Simulation summary

When orthorhombic S1 Zr3 (space group Cmcm, #63) is calculated with r2SCAN meta-GGA, the spectral width of the hyperbolic region is 0.00 eV, the C* value in CIELAB colour space is 3, the lightness in CIE L*a*b* colour space is 79, the a* value is 2, the b* value is 2 and the minimum ħω_p over polarizations is 2.40 eV. When TaRu6Al5 (space group Cmmm) is calculated with r2SCAN meta-GGA, the spectral width of the hyperbolic region is 0.00 eV, the C* value in CIELAB colour space is 9, the lightness in CIE L*a*b* colour space is 65.8, the a* value is -2, the b* value is -9 and the minimum ħω_p over polarizations is 4.44 eV. When cubic Al1 C4 Zr3 (space group Pm-3m, #221) is calculated with r2SCAN meta-GGA, the spectral width of the hyperbolic region is 0.00 eV, the C* value in CIELAB colour space is 6, the lightness in CIE L*a*b* colour space is 71, the a* value is 0.00, the b* value is 6 and the minimum ħω_p over polarizations is 4.54 eV. We ran r2SCAN meta-GGA on orthorhombic Ge1 Ho1 Si1 (space group Cmcm, #63) and found that its spectral width of the hyperbolic region is 0.00 eV, its C* value in CIELAB colour space is 3, its lightness in CIE L*a*b* colour space is 76, its a* value is 3, its b* value is 1 and its minimum ħω_p over polarizations is 2.93 eV. We ran r2SCAN meta-GGA on CuAl2-type Ta2Ni and found that its spectral width of the hyperbolic region is 0.00 eV, its C* value in CIELAB colour space is 7, its lightness in CIE L*a*b* colour space is 80.5, its a* value is -1, its b* value is 7 and its minimum ħω_p over polarizations is 3.73 eV. We ran r2SCAN+rVV10 on orthorhombic Bi6 In2 Sr5 (space group Pbam, #55) and found that its spectral width of the hyperbolic region is 0.01 eV, its C* value in CIELAB colour space is 5, its lightness in CIE L*a*b* colour space is 71, its a* value is 0.00, its b* value is -5 and its minimum ħω_p over polarizations is 0.66 eV. We ran r2SCAN meta-GGA on monoclinic In2 Sn1 (space group C2/m, #12) and found that its spectral width of the hyperbolic region is 0.00 eV, its C* value in CIELAB colour space is 1, its lightness in CIE L*a*b* colour space is 95, its a* value is -1, its b* value is 0.0 and its minimum ħω_p over polarizations is 9.36 eV. When Sc3SiN2 (space group P63/mmc) is calculated with r2SCAN meta-GGA, the spectral width of the hyperbolic region is 0.00 eV, the C* value in CIELAB colour space is 4, the lightness in CIE L*a*b* colour space is 74, the a* value is 0.00, the b* value is 4 and the minimum ħω_p over polarizations is 1.61 eV. When Na12LiTl6 (space group R-3) is calculated with r2SCAN+rVV10, the spectral width of the hyperbolic region is 0.00 eV, the C* value in CIELAB colour space is 0.0, the lightness in CIE L*a*b* colour space is 84, the a* value is 0.00, the b* value is 0.0 and the minimum ħω_p over polarizations is 2.30 eV. We ran r2SCAN meta-GGA on HoMnGe (space group Pnma) and found that its spectral width of the hyperbolic region is 0.00 eV, its C* value in CIELAB colour space is 3, its lightness in CIE L*a*b* colour space is 72, its a* value is -2, its b* value is -3 and its minimum ħω_p over polarizations is 1.82 eV. When skutterudite LaPt4Ge12 is calculated with r2SCAN meta-GGA, the spectral width of the hyperbolic region is 0.00 eV, the C* value in CIELAB colour space is 5, the lightness in CIE L*a*b* colour space is 75, the a* value is 0.00, the b* value is -5 and the minimum ħω_p over polarizations is 3.57 eV. When HfTa2N (space group P4/nmm) is calculated with r2SCAN meta-GGA, the spectral width of the hyperbolic region is 0.00 eV, the C* value in CIELAB colour space is 7, the lightness in CIE L*a*b* colour space is 77, the a* value is 6, the b* value is 3 and the minimum ħω_p over polarizations is 3.82 eV. We ran r2SCAN meta-GGA on face-centered cubic Pd and found that its spectral width of the hyperbolic region is 0.00 eV, its C* value in CIELAB colour space is 2, its lightness in CIE L*a*b* colour space is 87.3, its a* value is 2, its b* value is 1 and its minimum ħω_p over polarizations is 7.42 eV. When delta-NiIn (space group Pm-3m, #221) is calculated with r2SCAN meta-GGA, the spectral width of the hyperbolic region is 0.00 eV, the C* value in CIELAB colour space is 16, the lightness in CIE L*a*b* colour space is 73.7, the a* value is -7, the b* value is 15 and the minimum ħω_p over polarizations is 6.97 eV. We ran r2SCAN meta-GGA on monoclinic Fe3 Pd8 (space group C2/m, #12) and found that its spectral width of the hyperbolic region is 0.00 eV, its C* value in CIELAB colour space is 1, its lightness in CIE L*a*b* colour space is 86, its a* value is 0.00, its b* value is 1 and its minimum ħω_p over polarizations is 4.57 eV. When Fe2Co3Si (space group Cmmm) is calculated with r2SCAN meta-GGA, the spectral width of the hyperbolic region is 0.00 eV, the C* value in CIELAB colour space is 1, the lightness in CIE L*a*b* colour space is 77, the a* value is 0.00, the b* value is -1 and the minimum ħω_p over polarizations is 5.24 eV.